- hexagonal SrMg6Zn4 (P-6m2), neutral vacancy on the Zn sublattice (8-fold site), 33-atom cell, from the pure elements: DFT-HSE06 (remark: doubtful: it includes the strain energy of another functional's geometry) formation energy E_f 0.99 eV
- tetragonal ScCo2NiC (P4/mmm): DFT (LDA) N(E) within ~0.4 eV of EF 0.682 states/eV per atom
- CrCo2In Heusler alloy, Sn atom occupying an In lattice site, 1 in 8: DFT-r2SCAN N(E) within ~0.4 eV of EF 0.992 states/eV per atom, spin polarization near the Fermi level 20.27 %, net spin magnetization integrated over the cell 28.85 μ_B, largest local magnetic moment (spin contribution) 2.301 μ_B
- CoIn2 (Fddd), (010) surface, 7.0 Å film: PBEsol+DMFT largest persistent d-electron local moment in the paramagnet 0.789 μ_B, maximum short-time (τ = 0) d-shell moment 1.531 μ_B, quasi-particle mass in units of the bare band mass 1.988
- indium monosulfide (InS), Sn atom occupying an In lattice site in a sheet, 1 in 18: DFT-HSE06 calculated largest spacing between adjacent energy levels near the Fermi level 1.748 eV, largest local magnetic moment (spin contribution) 0.121 μ_B
- Zr2Ir2NiCuAl2 (P-4m2), Hf substituting for Zr, 25% Hf: DFT-HSE06 N(E) within ~0.4 eV of EF 0.500 states/eV per atom
- monoclinic Ba3Hg10In (C2/m), Sn atom occupying a Hg lattice site (10-fold site), 1 in 20: DFT-HSE06 N(E) within ~0.4 eV of EF 0.404 states/eV per atom
- HfNi6Si6 (P6/mmm), (10-11) surface, 11.1 Å film: DFT-PBEsol surface energy γ 1.94 J/m^2
- monoclinic K2ScSbTe4 (P2/m): DFT-HSE06 calculated largest spacing between adjacent energy levels near the Fermi level 1.642 eV, calculated HOMO-LUMO energy gap ΔEHL 1.642 eV
- Nb5W4Mo (P4/mmm), (101) surface, 6.3 Å film: DFT-HSE06 (remark: doubtful: it includes the strain energy of another functional's geometry) surface energy γ 3.52 J/m^2
- rhombohedral ScIn2AlN4 (11-20) (R3m), 7.9 Å film: DFT-PBEsol calculated energy gap 0.00 eV
- hexagonal Sc3Pd2Al3Si (P-62m): DFT-HSE06 calculated energy gap 0.00 eV
- trigonal Nb3WCr8 (P3m1): r2SCAN+rVV10 N(E) within ~0.4 eV of EF 1.106 states/eV per atom
- tetragonal Cr2Rh3Zn (101) (P4/mmm), 8.5 Å film: HSE12s (remark: doubtful: it includes the strain energy of another functional's geometry) surface energy γ 1.79 J/m^2
- cubic Ti3Bi (Pm-3n), neutral vacancy on the Bi sublattice, 32-atom cell, Ti-rich: PET-OMat-S (machine-learned potential) formation energy E_f 2.65 eV
- ZrS2 (P63mc), Sb substituting for Zr, 1 in 8: r2SCAN+rVV10 substitutional energy 5.12 eV
- orthorhombic GaAl2As2Sb (010) (Imm2), 12.4 Å film: EV93 electron affinity χ 3.60 eV
- tetragonal Rh3CoGa4 (110) (P4/mmm), 8.4 Å film: DFT-HSE06 (remark: doubtful: it includes the strain energy of another functional's geometry) surface energy γ 1.51 J/m^2
- tetragonal TiV2Sn (P42/mmc), Nb atom occupying a Ti lattice site, 25% Nb: HISS (remark: doubtful: the cells may differ in a second way, such as a distortion that only some of them made, so their differences needn't come from the stated change) N(E) within ~0.4 eV of EF 0.635 states/eV per atom
- MoPd5CuAg (Fmm2): optB86b-vdW (remark: doubtful: it includes the strain energy of another functional's geometry) MoPd5Ag2–MoPd5Cu2 mixing energy (I4/mmm endmembers as reference) 16.39 meV/atom
- orthorhombic BaMgTe2O7 (Ama2), Na atom occupying a Ba lattice site, 1 in 4: DFT-HSE06 (remark: doubtful: it includes the strain energy of another functional's geometry) substitutional energy 6.34 eV
- orthorhombic IrRuCo2Ni4Al8 (Fmm2): PET-OMat-S (machine-learned potential) cell volume per atom 12.4 Å³ per atom
- rhombohedral Sn4S3Se4Te (R3m), neutral vacancy on the S sublattice, 24-atom cell, from the pure elements: optB88-vdW (remark: doubtful: it includes the strain energy of another functional's geometry) formation energy E_f 1.39 eV
- MgTi2C (R3m), (11-20) surface, 9.2 Å film: DFT (LDA) (remark: doubtful: it includes the strain energy of another functional's geometry) surface energy γ 2.25 J/m^2
- tetragonal KTlTe2 (I4/mcm): DFT (LDA) E_form -0.53 eV/atom
- RhGaSe3, Sn atom occupying a Ga lattice site in a sheet, 1 in 4: HSE12s (remark: doubtful: a missing or small moment may come from starting with too little spin, or none) calculated largest spacing between adjacent energy levels near the Fermi level 0.805 eV, net spin magnetization integrated over the cell 0.000 μ_B, largest local magnetic moment (spin contribution) 0.000 μ_B
- tetragonal LuAgTe2 (100) (P-421m), 13.7 Å film: SCAN+rVV10 electron affinity χ 4.47 eV
- cubic potassium astatide (KAt) (Fm-3m), (110) facet, 12.7 Å film: DFT-PBEsol IP 5.09 eV
- rhombohedral KScS2 (11-20) (R-3m), 9.5 Å film: DFT (LDA) IP 4.55 eV
- hexagonal Mg6AuBi2 (10-10) (P-62m), 6.6 Å film: HISS (remark: doubtful: it includes the strain energy of another functional's geometry) surface energy γ 0.53 J/m^2
- tetragonal magnesium boron nitride (Mg3BN3) (P4/mmm): HSEsol calculated largest spacing between adjacent energy levels near the Fermi level 1.105 eV, calculated HOMO-LUMO energy gap ΔEHL 1.105 eV
- BaPdTe, (110) film, about 11 Å thick (on the ordered crystal's own axes): DFT-PBEsol calculated energy gap 0.50 eV